Calculated properties

PBE gives a (110) slab of stishovite (SiO₂) in P4₂/mnm (8.9 Å film) an ionization energy of 7.70 eV. When SiO2 (amorphous) is measured, the ionisation energy is 9.4 eV.